{"formula": "Σ5(310) boundary in copper decorated with boron and vanadium", "xc": "GGA-PBE", "work of separation per unit area [J/m^2]": 2.94, "grain boundary segregation energy [eV per solute]": -1.13, "grain boundary embrittling potency [eV per solute]": -0.362, "E_seg (weakest-bound solute) [eV]": -0.934}
{"formula": "HfN/HfO2 (2.2 nm)/SiO2 (0.5 nm) with 2 C and 1 N in the oxygen plane and 3 C and 1 vacant site(s) in the second plane", "xc": "PBEsol rigid separation", "work of separation per unit area [J/m^2]": 8.74}
{"formula": "Rh contact on (110)-oriented GaP", "xc": "GGA-PBEsol", "work of separation per unit area [J/m^2]": 5.54, "pinning factor S": 0.083}
{"formula": "TiC on 1.8 nm HfO2 and 0.7 nm SiO2, cap plane with 1 Si, oxygen plane with 2 N, contact plane with 4 Hf", "xc": "GGA-PBEsol", "work of separation per unit area [J/m^2]": 7.10}
{"formula": "B-type CoSi2 contact to 3 × 10²⁰ cm⁻³ doped Si with 1/3 monolayer of P in atomic plane 2", "xc": "Our DFT code (PBE)", "work of separation per unit area [J/m^2]": 2.61, "energy depth of E_F within the slab's own electronic bands [eV]": 0.00, "log₁₀(n-type contact resistivity ρ_c) [Ω cm²]": -9.34, "log10 specific contact resistivity, p-type [Ω cm²]": -8.55}
{"formula": "NiSi2 on Si, type A, 1/3 P in plane 2, doped to 2.5 × 10²⁰ cm⁻³", "xc": "GGA-PBE", "work of separation per unit area [J/m^2]": 2.02}
{"formula": "TiN/HfO2 (1.9 nm)/SiO2 (0.7 nm) gate stack with 3 N in the oxygen plane, 2 Al and 2 Ga in the contact plane and 1 O in the second plane", "xc": "GGA-PBEsol", "work of separation per unit area [J/m^2]": 5.79}
{"formula": "MoC/2.9 nm HfO2/0.4 nm SiO2 gate stack (cap plane: 1 Al, contact plane: 2 Pt)", "xc": "PBEsol rigid separation", "work of separation per unit area [J/m^2]": 3.27}
{"formula": "Ir Σ5(210) with Zr", "xc": "GGA-PBE", "work of separation per unit area [J/m^2]": 4.74, "grain boundary segregation energy [eV per solute]": -1.27, "grain boundary embrittling potency [eV per solute]": -0.217, "E_seg (weakest-bound solute) [eV]": -1.27}
{"formula": "TaC–HfO2–SiO2 trilayer (HfO2 thickness 1.8 nm, SiO2 thickness 0.7 nm, cap-plane Ti count 1, O-plane N count 3)", "xc": "GGA-PBE", "work of separation per unit area [J/m^2]": 6.66}
{"formula": "NbN on 1.4 nm HfO2 and 0.8 nm SiO2, oxygen plane with 3 N, contact plane with 4 Hf, second plane with 4 C", "xc": "GGA-PBEsol", "work of separation per unit area [J/m^2]": 8.31}
{"formula": "Sc3Si5-contacted silicon with 1/3 Al occupancy of plane 1 at a doping level of 3×10²⁰/cm³", "xc": "Our DFT code (LDA)", "work of separation per unit area [J/m^2]": 2.92, "energy depth of E_F within the slab's own electronic bands [eV]": 0.00, "log₁₀(n-type contact resistivity ρ_c) [Ω cm²]": -9.21, "log10 specific contact resistivity, p-type [Ω cm²]": -8.90}
{"formula": "Ir electrode on −2%-strained BaZrO3 with BO2 termination", "xc": "Our DFT code (PBEsol)", "work of separation per unit area [J/m^2]": 2.71}
{"formula": "Σ5(100) twist GB in Cu with co-segregated Ag and Zr", "xc": "GGA-PBE", "work of separation per unit area [J/m^2]": 2.38, "grain boundary segregation energy [eV per solute]": -0.677, "grain boundary embrittling potency [eV per solute]": -0.125, "E_seg (weakest-bound solute) [eV]": -0.377}
{"formula": "ZrN/1.8 nm HfO2/0.7 nm SiO2 (cap plane: 1 Al + 2 Zr, O-plane vacancies: 3, contact-plane vacancies: 4)", "xc": "GGA-PBE", "work of separation per unit area [J/m^2]": 8.36}
{"formula": "Σ5(210) boundary in tungsten decorated with boron and carbon", "xc": "VASP (PBEsol)", "work of separation per unit area [J/m^2]": 6.18, "grain boundary expansion [Å]": 0.715}